Calculated properties

According to r2SCAN+rVV10, HNMe2 adsorbed on a free monolayer of MoS2 (coverage 0.72 per nm², intact) has a Bader charge on the adsorbate (net, positive for electron loss) of 0.05 e and an adsorption-induced vacuum level shift of -0.39 eV.

At the r2SCAN+rVV10 level, SiMe3(NMe2) adsorbed on bare α-Al2O3(0001) (adsorbed without dissociation, 0.73/nm²) shows a Bader charge on the adsorbate (net, positive for electron loss) of 0.01 e and an adsorption-induced vacuum level shift of -0.67 eV.

At the rev-vdW-DF2 level, AlH(acac)(ads) on Rh(111) (acac: acetylacetonate) shows a Bader charge on the adsorbate (net) of 1.00 e, an adsorption-induced work function change at a coverage of one adsorbate per 1.01 nm² of -1.32 eV and an upper end of the adsorbate's harmonic vibrational spectrum of 3120 cm⁻¹.

According to r2SCAN+rVV10, Sn(NMe2)4 adsorbed on amorphous SiO2 with 4.1 OH per nm² (adsorbed without dissociation, 0.69/nm²) (remark: one small patch, and a learned potential made the glass; the surface is metastable, as it has a lower form; at best metastable, as a reacted form is lower in r2SCAN+rVV10) has a Bader charge on the adsorbate (net, positive for electron loss) of 0.24 e and an adsorption-induced vacuum level shift of -0.88 eV.

At the r2SCAN+rVV10 level, Mo(NtBu)2(NMe2)2 adsorbed on bare TiN(100) (coverage 0.56 per nm², intact) shows a Bader charge on the adsorbate (net, positive for electron loss) of -1.48 e and an adsorption-induced work function change of -0.15 eV.

At the r2SCAN+rVV10 level, SiMe3(NMe2) adsorbed on fluorinated monoclinic ZrO2(-111), with 18.0 F per nm² (adsorbed without dissociation, 0.75/nm²) (remark: the surface is metastable, as it has a lower form; a bond of the surface opens) shows a Bader charge on the adsorbate (net, positive for electron loss) of 0.20 e and an adsorption-induced vacuum level shift of -1.35 eV.

According to rev-vdW-DF2, cyclo[C(CH2CH3)CH2CH2CH2CH2] adsorbed on Al-terminated RuAl(100) has a Bader charge on the adsorbate (net) of -0.86 e, an adsorption-induced work function change at a coverage of one adsorbate per 1.07 nm² of 0.06 eV and an upper end of the adsorbate's harmonic vibrational spectrum of 2999 cm⁻¹.

According to r2SCAN+rVV10, BuSH adsorbed on bare Mo(110) (adsorbed without dissociation, 0.89/nm²) (remark: at best metastable, as a reacted form is lower in r2SCAN+rVV10) has a Bader charge on the adsorbate (net, positive for electron loss) of -0.24 e and an adsorption-induced work function change of -0.96 eV.

According to r2SCAN+rVV10, adsorbed W(CO)₆ on clean MgO(100) (adsorbed without dissociation, 0.71/nm²) has a Bader charge on the adsorbate (net, positive for electron loss) of -0.45 e and an adsorption-induced vacuum level shift of 1.07 eV.

According to rev-vdW-DF2, TiBr adsorbed on the Si-terminated TiSi(210) surface (b < c < a) has a Bader charge on the adsorbate (net) of 0.32 e, an adsorption-induced work function change at a coverage of one adsorbate per 0.97 nm² of -0.20 eV and an upper end of the adsorbate's harmonic vibrational spectrum of 281 cm⁻¹.

At the rev-vdW-DF2 level, atomic Si adsorbed on Si-terminated C49-TiSi2(021) (axes a < c < b) shows a Bader charge on the adsorbate (net) of 0.03 e, an adsorption-induced work function change at a coverage of one adsorbate per 1.36 nm² of 0.01 eV and an upper end of the adsorbate's harmonic vibrational spectrum of 340 cm⁻¹.

According to rev-vdW-DF2, CHNH2 adsorbed on Si-terminated MnP-type RhSi(011) (axes b < a < c) has a Bader charge on the adsorbate (net) of -0.36 e, an adsorption-induced work function change at a coverage of one adsorbate per 1.58 nm² of -0.54 eV and an upper end of the adsorbate's harmonic vibrational spectrum of 3488 cm⁻¹.

According to r2SCAN+rVV10, atomic nitrogen on the bare Co(0001) surface (coverage of 1.19 × 10¹⁴ cm⁻²) has a Bader charge on the adsorbate (net, positive for electron loss) of -1.02 e, an adsorption-induced work function change of 0.06 eV and a modulus of the adsorbate's Hirshfeld-projected spin magnetic moment of 0.15 μ_B.

According to r2SCAN+rVV10, Al(iBu)3 adsorbed on bare Cu(111) (adsorbed without dissociation, 0.67/nm²) has a Bader charge on the adsorbate (net, positive for electron loss) of 0.01 e and an adsorption-induced work function change of -0.44 eV.

At the r2SCAN+rVV10 level, (benzene)(1,3-cyclohexadiene)ruthenium adsorbed on bare θ-TaN(0001), ending in Ta (adsorbed without dissociation, 1.12/nm²) (remark: the program warned about an electronic state; partly dissociated, with a bond stretched by over 18%; the surface is metastable, as it has a lower form) shows a Bader charge on the adsorbate (net, positive for electron loss) of -2.42 e and an adsorption-induced work function change of -2.15 eV.

According to rev-vdW-DF2, CHCHCH adspecies on the Si termination of tetragonal MoSi₂(112) has a Bader charge on the adsorbate (net) of -1.58 e, an adsorption-induced work function change at a coverage of one adsorbate per 1.24 nm² of -0.17 eV and an upper end of the adsorbate's harmonic vibrational spectrum of 3043 cm⁻¹.

At the rev-vdW-DF2 level, BH₂ on F-precovered Ir(111) (13.6 F/nm²) (cell cross-section 1.03 nm^2) shows a Bader charge on the adsorbate (net) of 0.45 e, a work function change upon adsorption, ΔΦ of -0.44 eV and an upper end of the adsorbate's harmonic vibrational spectrum of 2612 cm⁻¹.

At the rev-vdW-DF2 level, Ru(C6H6)(chd) adsorbed on Ru(0001) precovered with 10.1 H per nm² (1.59 nm² cell, chd: 1,3-cyclohexadiene) (remark: the search may have missed a lower arrangement of the layer) shows a Bader charge on the adsorbate (net) of -0.11 e, a work function change upon adsorption, ΔΦ of -1.03 eV and an upper end of the adsorbate's harmonic vibrational spectrum of 3086 cm⁻¹.

At the rev-vdW-DF2 level, SiN on Ni/Si-terminated NiSi(111) shows a Bader charge on the adsorbate (net) of -1.41 e, an adsorption-induced work function change at a coverage of one adsorbate per 1.16 nm² of -0.11 eV and an upper end of the adsorbate's harmonic vibrational spectrum of 672 cm⁻¹.

According to rev-vdW-DF2, C2H4 adsorbed on Al/Sc-terminated Al3Sc(111) precovered with 13.8 N per nm² (1.16 nm² cell) (remark: the surface itself rearranges; the layer rearranges into a lower form than its reference; the layer is metastable) has a Bader charge on the adsorbate (net) of -1.37 e, a work function change upon adsorption, ΔΦ of -0.19 eV and an upper end of the adsorbate's harmonic vibrational spectrum of 2977 cm⁻¹.

At the r2SCAN+rVV10 level, atomic O adsorbed on fluorinated monoclinic HfO2(001), with 7.6 bridging F per nm² (coverage 0.95 per nm²) (remark: one of several forms of this termination; the surface is metastable, as it has a lower form) shows a Bader charge on the adsorbate (net, positive for electron loss) of -0.65 e, an adsorption-induced vacuum level shift of 0.01 eV and a modulus of the adsorbate's Hirshfeld-projected spin magnetic moment of 0.00 μ_B.

According to r2SCAN+rVV10, CF₄ adsorbed on freestanding graphene (adsorbed without dissociation, 0.77/nm²) has a Bader charge on the adsorbate (net, positive for electron loss) of -0.02 e and an adsorption-induced work function change of -0.01 eV.

According to r2SCAN+rVV10, octafluorocyclobutane adsorbed on amorphous InGaZnO4 with 6.9 OH per nm² (adsorbed without dissociation, 0.86/nm²) (remark: one small patch, and a learned potential made the glass; the surface is metastable, as it has a lower form) has a Bader charge on the adsorbate (net, positive for electron loss) of -0.05 e and an adsorption-induced vacuum level shift of -0.05 eV.

At the r2SCAN+rVV10 level, SiH3(NEt2) adsorbed on Si(100)-(2×1), with one OH and one H on each dimer, and every OH on the same side of the row (adsorbed without dissociation, 0.85/nm²) shows a Bader charge on the adsorbate (net, positive for electron loss) of 0.07 e and an adsorption-induced vacuum level shift of -0.25 eV.